Calculated properties

compound; symmetry; system; method; remark; result
α-cristobalite SiO2(101) with 4.9 single silanols per nm²; -; "reaction O-Mn(iPr-amd)* + H2O → O-Mn(OH)* + HiPr-amd (co-reactant's ligand exchange; following O-H* + Mn(iPr-amd)2 → O-Mn(iPr-amd)* + HiPr-amd; the grafted Mn is bonded to one O and one OH of the surface; iPr-amd = N,N'-diisopropylacetamidinato), 1.63 nm² cell"; r2SCAN+rVV10; "this method missed its lab check on barriers; a higher saddle may lie on the way; a lower path may exist; the saddle may be that of another motion"; "activation barrier (from the adsorbed state) 0.65 eV; transition-state energy (relative to the separated reactants) -0.20 eV; reverse barrier (from the adsorbed products) 0.88 eV; overall barrier (largest rise from any state to a later one, desorption included) 1.71 eV"
interstitial O near the interface of ZrO2/SiO2 on Si(001); -; 0.2 Å into the amorphous SiO2 from interface 3, the second interface of SiO2 with ZrO2, bonded to 1 O + 2 Zr at charge 0, bonded to 2 Zr at charge -2; HSE06 hybrid DFT; "one site in one model; the defect moves or rebonds away from this site; its depth differs with its charge"; "net spin moment (charge state -1) 1 μB; length of the O atom's shortest bond, to Zr (charge state -1) 2.011 Å; intrinsic atomic orbital (IAO) charge of the O atom (charge state -1) -0.56 e; largest Hirshfeld spin of one atom, on O (charge state -1) 0.51 μB"
aqueous-phase Si–Si bond scission in the Si(SiH3)2F-SiH3 cluster model of Si through acid hydrolysis by H3O⁺; -; 3 further explicit waters, etchant at 1 mol/L, associative path; B3LYP-D4/C-PCM; "this method missed its lab check; probably too high, as the hydronium must stay beside the bond"; Gibbs energy rise at 25 °C (between the two points that set ωB97M-V's barrier) 183.8 kJ/mol
amorphous multicomponent oxide with In, Ga and Zn cations in a mole ratio of 1:3:2; -; "Zn atom (bonded to 4 O; 2.27 Å from the defect) at interstitial H (charge +1; as a hydroxyl; nearest metals Zn at 2.3 Å, Ga at 2.3 Å, Zn at 2.8 Å, Ga at 2.9 Å and Ga at 3.0 Å)"; r2SCAN meta-GGA; "not checked against measurements; a learned potential made the glass; includes a lasting rearrangement of the glass; without the cell's charged background, about 0.2 eV higher per unit of positive charge; with the core hole its sign may differ"; "initial-state Zn 1s binding-energy shift (relative to its element's mean in the defect-free film) 0.05 eV; initial-state Zn 1s binding-energy shift (relative to the same atom without the defect) -0.14 eV"
CH2N adsorbed on Al-terminated D023-ZrAl3(110); -; -; rev-vdW-DF2; this method missed its lab check; formation energy (against CH4(g), NH3(g) and H2(g)) 0.39 eV
bare IrO2(110); -; "etch step *OH + *OH → *O + H2O(g) (H2O forming from OH and a neighbouring OH; once the site has reacted with 2 HBr), 1.20 nm² cell"; r2SCAN+rVV10; "not checked against measurements; a better way to the gas may need less; a structure isn't fully relaxed"; desorption energy of the gaseous product 2.31 eV
V2N; P-31m; Ir on N's site, the lowest of the inequivalent sites, rich limits set by the pure elements or spontaneous vacancies, ignoring other compounds; PBEsol on r2SCAN geometries; not checked against measurements; "solution energy (V-rich, Ir from bulk Ir) 3.35 eV; solution energy (N-rich, Ir from bulk Ir) 6.72 eV"
alpha-Al2O3; R-3c, rhombohedral; silver on the aluminum site (Ag_Al), charge +1, spin 1/2, about C1 symmetry, nucleus: O with 3 Al at 1.85 to 1.99 Å and 1 Ag at 2.12 Å, 2.12 Å from the atom with the most spin; PBEsol on HSE06 geometries; the sign means little, as η is near 1; quadrupole coupling eQVzz/h of ¹⁷O -2.80 MHz
wurtzite AlN; -; oxygen–oxygen complex (O_N–O_N), charge -2, C1 symmetry, local vibrational mode: the only one, mainly a stretch of Al-O; r2SCAN meta-GGA; may lie within the host's longitudinal optical band; "isotope shift of the harmonic wavenumber (¹⁸O in place of ¹⁶O at both of the defect's O) -20.8 cm-1; isotope shift of the harmonic wavenumber (¹⁵N in place of ¹⁴N at a nearby N) -9.5 cm-1"
Ru2Al3; I4/mmm, tetragonal; S_i diffusion, in the fastest direction, within the (001) plane, under 1 bar of S2, as if the solution stayed dilute and no compound formed; RPBE + harmonic transition-state theory on rescaled r2SCAN geometries and vibrations; not checked against measurements; "log10 of the permeability in atoms/(m s) (100 °C) -36.2; log10 of the permeability in atoms/(m s) (400 °C) -12.6; log10 of the permeability in atoms/(m s) (800 °C) -1.6"
Ru_Al at the Al3Sc(111)/α-quartz SiO2(0001) coincidence interface with O-terminated SiO2; -; substituting for Al 3.0 Å from the interface plane, one solute atom per 0.87 nm², matched at 3:4 surface cells, rotated by 30°, SiO2 strained by 1.7% and 1.7%; r2SCAN meta-GGA; "not checked against measurements; an idealized interface, with no sites tried inside the SiO2; the partner has distorted; a lower structure may exist"; segregation energy from a substitutional site in bulk Al3Sc (negative if bound) -0.04 eV
cubic In2O3; -; vacancy–tin complex (V_O–Sn_In), on the In site with 6 O neighbours at a mean 2.19 Å, net spin 0 μB at charge +3 and 1 μB at charge +2; r2SCAN meta-GGA; "one charge is never the lowest (negative U); the pair isn't bound at some charges; from an extrapolated curve; such values missed their lab check"; "relaxation energy (charge +2, from the geometry of charge +3) 0.35 eV; Huang Rhys factor (charge +2, from the geometry of charge +3) 11"